crystal  case  method  remark  mean ICOHP per Br–Ti bond, added Br with 1 Ti neighbours [eV]  average covalent bond order ICOBI between Br and Ti for newly added Br bonded to 1 Ti
anatase TiO2(101) with 0.9 HBr per nm² adsorbed on the clean surface  1.16 nm² cell  r²SCAN+rVV10  from a provisional projection  -3.50  0.79